HSE06 ΔSCF on r2SCAN+rVV10 geometries predicts that an Al atom (in AlCl2; bonded to 2 Cl, and to 2 O of the surface) of the adsorbed product of the step O-H* + AlCl3 → O-AlCl2* + HCl on a-HfO₂ with OH coverage of 6.7 nm⁻² (surface concentration Γ = 0.84 nm⁻²) (remark: its lab check passed, but had no case like this; one small patch, and a learned potential made the glass; its calibration, in a metal, may not carry over; the product may have lower forms) has an E_B(Al 2p3/2) (adsorbate-free surface E_vac = 0, calibrated to one experimental line) of 78.75 eV. LAK on r2SCAN geometries predicts that an O atom (bonded to 2 Ga and 1 Zn; 2.42 Å from the defect) at an O vacancy with one H 2.5 Å away (charge -1; as H on metal; the missing O was bonded to 2 In, 1 Ga and 1 Zn; the metals nearest to the vacant site are In at 1.8 Å, In at 1.9 Å, Ga at 2.3 Å, Zn at 2.5 Å and Zn at 3.7 Å) in amorphous 1:3:2 indium-gallium-zinc oxide (remark: such values missed their lab check; a learned potential made the glass; metals trap two of the electrons, and in HSE06 such forms are almost never as stable as charge +1) has a ¹⁷O quadrupole coupling constant (C_Q) of 4.96 MHz. RPBE//rev-vdW-DF2 predicts that the reaction Ta(N(CH3)2)5(g) + 2 SiH3N(CH3)2(g) → TaSi2(s) + 7 CH3NCH2(g) + 13/2 H2(g) (remark: this method missed its lab check, putting depositions too far uphill) has an electronic energy of reaction of 6.19 eV, a Gibbs free energy of reaction at 200 °C and 1 bar partial pressure of each gas of -2.19 eV, a Gibbs free energy of reaction at 300 °C and 1 bar partial pressure of each gas of -3.65 eV and a Gibbs free energy of reaction at 400 °C and 1 bar partial pressure of each gas of -5.13 eV. r2SCAN on HSE06 geometries predicts that the gallium–nitrogen complex (GaZr–NO) in monoclinic ZrO₂ [P2₁/c] (charge +3, spin 1/2, on the O site with 3 Zr at a mean 2.09 Å, about C1 symmetry, nucleus: Zr with 7 O at 2.03 to 2.43 Å, 3.44 Å from the atom with the most spin) (remark: the isotropic part is numerically unsure by about 3 MHz; the isotropic part lacks core polarization; in a test radical the isotropic part was over 25% off the all-electron value) has a ⁹¹Zr isotropic hyperfine coupling constant of -3.70 MHz. rev-vdW-DF2 gives the band of the wag of H bonded to Mo and Si (one mode per cell) at the reacting site after the step SiH3(NiPr2) → SiH3* + NiPr2* on clean Mo(110) (1.1 nm² supercell) (remark: not checked against measurements; the product may have lower forms) an IR band intensity per simulation cell (electric field along the surface normal) of 0.0 km/mol. rev-vdW-DF2//r2SCAN+rVV10 predicts that the reaction Zr(acnac)2* + F* + Hacnac(g) → Zr(acnac)3* + HF(g) (acnac = 4-iminopent-2-en-2-olate) at the added Zr atom (originally bonded to 6 F) on β-ZrF4(100) with one added ZrF4 unit (1.54 nm² cell) (remark: not checked against measurements; a state may be metastable) has a reaction energy ΔE for taking up the ligand of 0.39 eV. r²SCAN gives bulk SiGe (F-43m) in which 1.56% of the germanium sites are occupied by vanadium (impurity density 3.7×10²⁰ cm⁻³) (ordered alloy, neutral dopants in a periodic supercell, undoped r2SCAN lattice parameters, without SOC) (remark: not checked against measurements) a free holes per dopant of 1. r2SCAN on HSE06 geometries predicts that silicon-site cadmium (CdSi) in beta-Si₃N₄ (charge -1, spin 1/2, about Cs symmetry, nucleus: Cd with 4 N at 2.04 to 2.14 Å, part of the defect, 2.14 Å from the atom with the most spin) (remark: the isotropic part lacks core polarization) has a Fermi contact coupling constant of ¹¹¹Cd of 63.8 MHz and an anisotropic ¹¹¹Cd hyperfine coupling constant b (A∥ = a + 2b) of 5.78 MHz. HSE06 predicts that an O vacancy with added N near the interface of amorphous Al2O3 on amorphous InGaZnO4 (0.6 Å into the amorphous Al2O3 from interface 1) (remark: one site in one model; a lower structure may be missing; the passivant doesn't stay bonded at the defect; includes a wider rearrangement of the stack; an unsure charge correction; its depth differs with its charge; not checked against measurements) has a passivation reaction energy referenced to N₂ molecules, with the Fermi level at mid-gap of amorphous InGaZnO₄ (negative = exothermic) of 1.31 eV and a reaction energy of passivation by NH₃ with release of 3/2 H₂, Fermi level at midgap of amorphous InGaZnO₄ (negative = exothermic) of 2.42 eV. r2SCAN+rVV10 predicts that the iron interstitial (Feᵢ) in rhombohedral Bi₂Te₃ [R3̄m] has an iron Bader net charge at a total defect charge of +3 of 0.77 e, an iron Bader net charge at a total defect charge of +2 of 0.79 e and an iron Bader net charge at a total defect charge of +1 of 0.58 e. r²SCAN gives a Zn atom (bonded to 4 O; 3.70 Å from the defect) at an O vacancy with one H 2.7 Å away (charge -1; as H on metal; the missing O was bonded to 1 In and 3 Zn; the metals nearest to the vacant site are Zn at 1.6 Å, Zn at 1.8 Å, In at 2.0 Å, Zn at 2.2 Å and Zn at 3.1 Å) in amorphous 5:1:6 indium-gallium-zinc oxide (remark: not checked against measurements; a learned potential made the glass; it may ionize in a larger cell; metals trap two of the electrons, and in HSE06 such forms are almost never as stable as charge +1; without the cell's charged background, about 0.2 eV higher per unit of positive charge; with the core hole its sign may differ) a Zn 1s XPS binding energy shift (initial-state approximation) referenced to the mean of all Zn sites in the defect-free film of 0.01 eV and a Zn 1s BE shift (initial state only, same atom, defective minus pristine) of -0.14 eV. r2SCAN+rVV10 gives the etch step (*O)SiF3 + HF(g) + HF(g) → *OH + HF(g) + SiF4(g) (HF breaking the last Si-O back bond, with a second HF as the proton's relay; once the site has reacted with 2 HF; the site also has a dative bond to *NH2) on amorphous Si₂N₂O terminated with 1.7 NH₂, 3.4 OH and 3.4 NH groups per nm² (Si with initial-state bonds to F at 1.64, 1.64 and 1.67 Å, to N at 1.75 Å and to O at 1.77 Å, 1.77 Å bond cleaving, in a 1.18 nm² cell) (remark: not checked against measurements; its edge-sharing tetrahedra may be unusually reactive; one patch of a glass that a learned potential made; one site of one small amorphous model; the reference surface relaxed to a lower form; the surface is metastable, as it has a lower form) a relative energy of the separated products (separated reactants = 0) of -0.30 eV. r2SCAN+rVV10 gives a single Au adatom on 1.5%-biaxially-tensile-strained monolayer MoS₂ (remark: this method missed its lab check on metal adatoms) a ΔE_ads from the free atom (negative = exothermic) of -1.051 eV. r2SCAN+rVV10 predicts that the etch step (*O)3Si(NH2) + HF(g) + HF(g) → (*O)3SiF + HF(g) + NH3(g) (HF replacing NH2, with a second HF as the proton's relay) on α-cristobalite SiO2(101) with 4.9 NH2 per nm² (1.63 nm² cell) (remark: the surface is metastable, as it has a lower form) has a post-reaction outward dipole of the simulation cell minus that of the pre-reaction surface (any gas-phase product excluded) of -0.38 e Å. G0W0@ωB97X-D3(BJ)//ωB97X-D3(BJ) gives gaseous CoCp(vtms) (name: (cyclopentadienyl)(vinyltrimethylsilane)cobalt) (remark: not checked against measurements) a binding energy of occupied level 19 counted down from the HOMO, degenerate levels counted once of 11.1 eV, a binding energy of occupied level 20 counted down from the HOMO, degenerate levels counted once of 11.2 eV, a binding energy of occupied level 21 counted down from the HOMO, degenerate levels counted once of 12.8 eV, a binding energy of occupied level 22 counted down from the HOMO, degenerate levels counted once of 12.8 eV, a binding energy of occupied level 23 counted down from the HOMO, degenerate levels counted once of 13.5 eV and a binding energy of occupied level 24 counted down from the HOMO, degenerate levels counted once of 13.5 eV. transition-state theory on HSE06-D3(BJ)//r2SCAN+rVV10 gives the reaction O-H* + TiCl4 → O-TiCl3* + HCl (first ligand exchange) on amorphous Al2O3 with 7.2 OH per nm² (1.11 nm² cell) (remark: r2SCAN+rVV10 missed its lab check on barriers; a lower path may exist; one patch of a glass that a learned potential made; other bonds change too) a log10 of the rate coefficient in s⁻¹ for crossing the barrier out of the adsorbed state at 100 °C of 5.7, a log10 of the rate coefficient in s⁻¹ for crossing the barrier out of the adsorbed state at 200 °C of 7.3, a log10 of the rate coefficient in s⁻¹ for crossing the barrier out of the adsorbed state at 300 °C of 8.4 and a log10 of the rate coefficient in s⁻¹ for crossing the barrier out of the adsorbed state at 400 °C of 9.1.